First-principles data

HSE06-D3(BJ)//r²SCAN+rVV10 with a ωB97M-V cluster correction predicts that the etch step H2O2(g) → H2O (near the surface, with no covalent bond to it) + O (on its neighbour Si), with the surface's Si-Si parted (the first reaction of H2O2 near the C-Si dimer bond of (*Si)2(*SiH)CH; C in place of the reacting Si atom) on Si(100)-(2×1) passivated with one H per dimer atom (two per dimer) (1.18 nm² supercell) (remark: not checked against measurements) has a pre-reaction adsorption energy, negative for a bound state of -0.37 eV and an E(product) − E(separated reactants) of -2.02 eV.